First-principles data

| Crystal | Space group | Theory | Remark | Result |
|---|---|---|---|---|
| (331)-oriented LiMnIrH6 surface | F-43m, #216 | r²SCAN | perhaps lowered by a distortion | surface energy 0.5 J/m² |
| (103)-oriented ordered FeGa0.2Al0.8 surface | P4/mmm, #123 | r²SCAN | - | work function 4.3 eV |
| ZrTiAs | I4/mmm | OFR2 | - | formation energy -1.1 eV per atom |
| Sr3Fe2O5 | Immm | r²SCAN | - | density 5.22 g/cm³; energy above competing phases 50 meV/atom; cohesive energy 5.29 eV/atom |